Formula & Functional & Calculated smallest direct gap [eV] \\
\hline
cubic K2SiH6 & LDA (VWN) & 2.135 \\